[DFT-r2SCAN] HgCo(SCN)4 (I-4): elastic constant (C16) = -0.7 GPa
[DFT-r2SCAN] TiV3Zn2C2 (P3m1): elastic constant (C11) = 315 GPa, elastic constant (C12) = 80.6 GPa, elastic constant (C13) = 97.9 GPa, elastic constant (C33) = 268 GPa, elastic constant (C44) = 98.1 GPa, elastic constant (C14) = -3.6 GPa
[DFT-r2SCAN] TiNi4Au (F-43m): elastic constant (C11) = 324 GPa, elastic constant (C12) = 154 GPa, elastic constant (C44) = 107 GPa
[DFT-r2SCAN] Ca2LaZn2In2 (R-3m): elastic constant (C11) = 98.8 GPa, elastic constant (C12) = 25.2 GPa, elastic constant (C13) = 21.1 GPa, elastic constant (C33) = 36.3 GPa, elastic constant (C44) = 34.5 GPa, elastic constant (C14) = 2.8 GPa